Computed values

Compound & System & Method & Remark & Solution energy (taking up rock-salt CaO and giving off corundum) [eV per Ca] \\
\hline
free-standing α-Al$_{2}$O$_{3}$ in the corundum structure (R$\bar{3}$c, (0001) slab, thickness = 7 cation layers) & orientation referred to a 4.8 × 4.8 × 13.0 Å cell, 2×2 in-plane repeat, clean slab, 2 Ca replacing Al and 1 O vacancy per 78 Å² lateral cell, dopants in the central slab layers & one-shot HSE06 on r2SCAN+rVV10 orbitals and geometries & not checked against measurements; includes a lasting rearrangement of the host & 2.136 \\